First-principles data

AlMe2Cl adsorbed on hydroxylated tetragonal SrTiO3(001), SrO-ended, with 3.3 OH that bridge two Sr and 3.3 lattice OH per nm², coverage 0.83 per nm², intact by RPBE-D3//r2SCAN+rVV10 (remark: not checked against measurements; partly dissociated, with a bond stretched by over 18%; the real surface's reconstruction is left out; the surface is metastable, as it has a lower form) → adsorption energy with respect to 1/2 (AlMe2Cl)2(g) -2.02 eV